Calculated properties

compound & system & method & closest-contact distance between adsorbate H and surface H atoms not bonded to each other [angstrom] & largest change in F-H bond length on adsorption [angstrom] \\
\hline
HF/Si(100)-(2×1)-H (one H bonded to each dimer atom) & coverage 0.85 per nm², intact & r²SCAN+rVV10 & 1.77 & 0.011 \\